Q: What does r2SCAN meta-GGA give for the (100) facet of NaLa7Ta7IO32 in P1?
A: The surface energy is 0.85 J m⁻².